{"formula": "ordered Ta0.5Nb0.5W3", "sg": "P4/mmm", "xc": "PBEsol", "frequency of the lowest Γ-point optical mode (negative values denote imaginary frequencies) [cm^-1]": 130.3, "phonon resistivity ρph perpendicular to c at T = 300 K [micro-ohm cm]": 4.954, "c-axis resistivity due to electron-phonon scattering at 300 K [micro-ohm cm]": 4.826, "λe-ph": 0.215, "mean free path le of conduction electrons at 300 K [nm]": 20.14}
{"formula": "Ag2K2SeTe", "sg": "P-6m2", "xc": "HSE06", "calculated smallest direct gap [eV]": 0.719, "direction-averaged hole mass mh (harmonic mean) [mₑ]": 0.218}
{"formula": "Na2O2Pd", "sg": "R-3m", "xc": "PBEsol", "remark": "without LO-TO splitting", "maximum zone-center phonon frequency (no LO-TO splitting) [cm^-1]": 389}
{"formula": "Ga2Pt2SrY", "sg": "P-3m1", "xc": "HSE06", "V/N [Å³/atom]": 22.0}
{"formula": "Nb3P2", "sg": "P4/mbm", "xc": "PBEsol", "near-Fermi-level density of states (DOS, window half-width ≈ 0.2 eV) [states/eV per atom]": 0.655}
{"formula": "Ag2PbS4Sr", "sg": "I222", "case": "keeping the SrAg2GeS4 lattice", "xc": "PBEsol", "frequency of the lowest Γ-point optical mode (negative values denote imaginary frequencies) [cm^-1]": 27.48}
{"formula": "CPSb2Zr4", "sg": "P-3m1", "xc": "PET-OMat-S (machine-learned potential)", "elastic stiffness coefficient c44 [GPa]": 101.9, "νH": 0.271, "speed of sound (longitudinal, polycrystalline) [km s⁻¹]": 5.613, "transverse sound velocity vt of the polycrystalline aggregate [km s⁻¹]": 3.147, "ΘD (elastic) [K]": 386.2}
{"formula": "AlLa", "sg": "I4/mmm", "xc": "PET-OMAD-S (machine-learned potential)", "V/N [Å³/atom]": 25.3}
{"formula": "Al7As6N", "sg": "R3", "xc": "PBEsol", "effective mass of electrons [mₑ]": 0.30}
{"formula": "ordered Si0.5Ge0.5", "sg": "Pmma", "xc": "HSE06", "calculated band-gap energy [eV]": 0.90, "observed": "Si0.5Ge0.5 (alloy, amorphous): optical gap = 1.43 eV (film, hydrogenated a-Si,Ge:H, about 50 at.% Ge, magnetron sputtered, Tauc plot)"}
{"formula": "Cd2Mg2SSe3", "sg": "P3m1", "xc": "HSE06", "remark": "doubtful: it includes the strain energy of another functional's geometry", "heat of formation [eV atom⁻¹]": -1.09}
{"formula": "Al5P3Sb2", "sg": "R3m", "xc": "PBEsol", "V/N [Å³/atom]": 23.7}